DFT results

[DFT-PBE] Pb2SiC in Cm: formation energy = 0.53 eV per atom
[PBE+U] Gd4N2Se3 in Pnnm: formation energy = -1.98 eV per atom
[PW91] TaHfTe4 in P2/m (remark: doubtful: it includes the strain energy of another functional's geometry): formation energy = -0.55 eV per atom
[SevenNet-0 (machine-learned potential)] filled skutterudite BaFe4Sb12: formation energy = -0.21 eV per atom
[DFT-PBE] Mg2ZrTiO6 in P4/mmm: formation energy = -2.48 eV per atom
[DFT-PBEsol] Hf3Nb2Al3 in P6_3/mcm: formation energy = -0.33 eV per atom
[SevenNet-l3i5 (machine-learned potential)] MgGe2HfO5 in P3m1 (remark: doubtful: it includes the strain energy of another functional's geometry): formation energy = -1.94 eV per atom
[MACE-MPA-0 (machine-learned potential)] NbZr2TiO8 in P-4m2: formation energy = -3.11 eV per atom
[PET-OMAD-S (machine-learned potential)] Ir2GaSn in P-6m2: formation energy = -0.17 eV per atom
[DFT-r2SCAN] ZrHfN2 in P4/mmm: formation energy = -1.99 eV per atom
[MACE-MPA-0 (machine-learned potential)] HgCdSeTe in R3m: formation energy = -0.21 eV per atom
[PET-MAD-S 1.6 (machine-learned potential)] HfTa2C3 in Cmcm: formation energy = -0.87 eV per atom
[optB88-vdW] zirconium diselenide (ZrSe2) in P4_2/nmc: formation energy = -1.14 eV per atom
[r²SCAN+rVV10] PtTe2 in P-3m1: formation energy = -0.43 eV per atom [observed: formation enthalpy -14 kcal/mol (298 K)]
[PET-OMat-S (machine-learned potential)] Ru6Ge2Si in P-6: formation energy = -0.04 eV per atom
[AM05] K2Ba3Sr3 in R3m: formation energy = 0.08 eV per atom
[DFT (LDA)] InGa2Al2Sb5 in Imm2 (remark: doubtful: it includes the strain energy of another functional's geometry): formation energy = -0.11 eV per atom
[DFT-PBEsol] Au2Al in P63/mmc: formation energy = -0.30 eV per atom [observed: Au2Al (γ): formation enthalpy -104.7 kJ/mol, or -0.3617 eV/atom]
[DFT-PBEsol] ZrNb3O8 in Pmmm: formation energy = -2.81 eV per atom
[MACE-MPA-0 (machine-learned potential)] Ge5Si9 in R3m: formation energy = 0.01 eV per atom
[DFT (LDA)] SnZr2WS8 in P3m1 (remark: doubtful: it includes the strain energy of another functional's geometry): formation energy = -1.09 eV per atom
[DFT-PBEsol] Ba2ZrSnO6 in P4/mmm: formation energy = -2.87 eV per atom
[BLYP] Al3B5N8 in C2 (remark: doubtful: it includes the strain energy of another functional's geometry): formation energy = -1.31 eV per atom
[DFT (LDA)] Pb6ZnTe7 in R-3m (remark: doubtful: it includes the strain energy of another functional's geometry): formation energy = -0.31 eV per atom